Simulation summary

According to phonons alone in PBEsol, with the spins held in order, at 300 K, Mn2TiSi (Fm-3m) has a phonon-limited electrical resistivity at 300 K of 22.51 μΩ·cm.